Calculated properties

Crystal & System & Theory & Remark & Isotropic hyperfine interaction with the ²⁹Si nucleus [MHz] & ²⁹Si anisotropic HFCC A$_{aniso}$ (A∥ = A$_{iso}$ + 2A_aniso) [MHz] \\
\hline
silicon-I & substitutional Y atom, charge 0, spin 1/2, about C1 symmetry, nucleus: Si with 4 Si at 2.35 to 2.36 Å, 5.33 Å from the atom with the most spin & HSE06 & sensitive to the k-mesh; the isotropic part lacks core polarization & -28.2 & -3.53 \\